With PBE0-D3(BJ), we obtain for the gas-phase reaction ScCp2(SH) → ScCp2 + SH a Sc-S distance to the leaving ligand in the reactant of 2.441 Å, a total Wiberg-Mayer bond order to the leaving ligand of 0.89, a relaxed force constant of the bond that breaks of 144 N/m, a Bader charge on the leaving ligand in the reactant of -0.67 e and an electronic dissociation energy to unrelaxed fragments of 401 kJ/mol.